Computed values

DFT-r2SCAN predicts that SrLa (P-3m1) (in the CaLa lattice) has a c-axis resistivity–mean free path product of 30.38 10⁻¹⁶ Ω m².
DFT-r2SCAN predicts that AlLa2 (P4/mmm) has a c-axis resistivity–mean free path product of 23.79 10⁻¹⁶ Ω m².
DFT-PBEsol predicts that Mg2Sc3Cu (P4/mmm) has a c-axis resistivity–mean free path product of 30.18 10⁻¹⁶ Ω m².
DFT-r2SCAN gives BaZnCu (P-6m2) (on the lattice of BaAuCu) a c-axis resistivity–mean free path product of 14.99 10⁻¹⁶ Ω m².
DFT-r2SCAN predicts that MoNi2Ga (P4/mmm) (in the MoNi2Al lattice) has a c-axis resistivity–mean free path product of 9.678 10⁻¹⁶ Ω m².
DFT-r2SCAN predicts that MoGeAs (P4/nmm) has a c-axis resistivity–mean free path product of 18.80 10⁻¹⁶ Ω m².
DFT-r2SCAN gives Ir3InAl2 (P4/mmm) (in the Ni3InAl2 lattice) a c-axis resistivity–mean free path product of 22.97 10⁻¹⁶ Ω m².
DFT-r2SCAN gives LaIrGe (I41md) a c-axis resistivity–mean free path product of 49.14 10⁻¹⁶ Ω m².
DFT-r2SCAN predicts that SrCu2Cd (R-3m) (remark: doubtful) has a c-axis resistivity–mean free path product of 24.72 10⁻¹⁶ Ω m².
DFT-PBEsol predicts that YAl2Ga2 (I4/mmm) has a c-axis resistivity–mean free path product of 12.40 10⁻¹⁶ Ω m².
DFT-r2SCAN gives Ru4RhAg (P-6m2) a c-axis resistivity–mean free path product of 12.98 10⁻¹⁶ Ω m².
DFT-r2SCAN gives Y2ZrInN (P4/mmm) a c-axis resistivity–mean free path product of 19.25 10⁻¹⁶ Ω m².
DFT-r2SCAN gives YTiAl (P4/nmm) (on the lattice of YHfAl) a c-axis resistivity–mean free path product of 24.23 10⁻¹⁶ Ω m².
DFT-r2SCAN predicts that SrMgAl4 (P6/mmm) has a c-axis resistivity–mean free path product of 19.26 10⁻¹⁶ Ω m².
DFT-r2SCAN gives La3AuIn2 (P4/mmm) a c-axis resistivity–mean free path product of 13.94 10⁻¹⁶ Ω m².
DFT-r2SCAN predicts that NbTi2C2N (P3m1) (in the HfTi2C2N lattice) has a c-axis resistivity–mean free path product of 18.31 10⁻¹⁶ Ω m².
DFT-PBEsol gives SnAgIn (P4/nmm) a c-axis resistivity–mean free path product of 20.79 10⁻¹⁶ Ω m².
DFT-r2SCAN gives AgCu5 (P4/mmm) a c-axis resistivity–mean free path product of 7.839 10⁻¹⁶ Ω m².
DFT-PBEsol predicts that TiMoSi4 (P4/mmm) has a c-axis resistivity–mean free path product of 21.59 10⁻¹⁶ Ω m².
DFT-PBEsol predicts that B3N2As (P3m1) has a c-axis resistivity–mean free path product of 25.94 10⁻¹⁶ Ω m².
DFT-r2SCAN gives Mg2Cu3Sb (P-3m1) a c-axis resistivity–mean free path product of 10.09 10⁻¹⁶ Ω m².
DFT-PBEsol gives Zn4Si (I4/m) (in the Al4Si lattice) a c-axis resistivity–mean free path product of 7.612 10⁻¹⁶ Ω m².
DFT-r2SCAN predicts that HfPdAgSi2 (I-4m2) has a c-axis resistivity–mean free path product of 14.66 10⁻¹⁶ Ω m².
DFT-PBEsol gives Ir4GeSi (P4mm) a c-axis resistivity–mean free path product of 12.48 10⁻¹⁶ Ω m².
DFT-r2SCAN gives ScCuSn (P63mc) (in the ScPtSn lattice) a c-axis resistivity–mean free path product of 106.6 10⁻¹⁶ Ω m².
DFT-r2SCAN gives WZrGe2 (P-6m2) (on the lattice of WTiGe2) a c-axis resistivity–mean free path product of 24.79 10⁻¹⁶ Ω m².
DFT-r2SCAN predicts that Ti2Ga (P-62m) has a c-axis resistivity–mean free path product of 19.69 10⁻¹⁶ Ω m².
DFT-PBEsol gives In5Cu (P-3m1) a c-axis resistivity–mean free path product of 7.463 10⁻¹⁶ Ω m².
DFT-r2SCAN gives TiZr4 (I4/m) a c-axis resistivity–mean free path product of 9.620 10⁻¹⁶ Ω m².
DFT-PBEsol gives SrTiPd2Al (I-4m2) (in the SrScPd2Al lattice) a c-axis resistivity–mean free path product of 31.64 10⁻¹⁶ Ω m².
DFT-PBEsol gives C15 ZrCo2 (Fd-3m) (-1.6% [001] uniaxial strain) a c-axis resistivity–mean free path product of 8.339 10⁻¹⁶ Ω m², a ΔE vs. the undeformed cell of 2.322 meV/atom and an applied uniaxial stress (σ > 0 for tension) of -3.537 GPa.
DFT-r2SCAN predicts that LaHfPd2 (P4/mmm) has a c-axis resistivity–mean free path product of 15.89 10⁻¹⁶ Ω m².